Simulation summary

Q: What does r2SCAN give for OsCePN (P4/nmm, No. 129)?
A: The mean atomic volume is 16 Å^3/atom.

Task: estimate the PBEsol result for Mg5Ni2Ge (I4/mcm).
Answer: mean linear thermal expansion coefficient at room temperature (full QHA, PBEsol) 16.3 ×10⁻⁶ K⁻¹, PBEsol percentage of the other modes' thermal expansion cancelled at room temperature by phonons that stiffen on expansion 0.0 % and PBEsol thermal expansion mismatch with 21 × 10⁻⁶/K (average linear coefficient at room temperature) 5.6 ×10⁻⁶ K⁻¹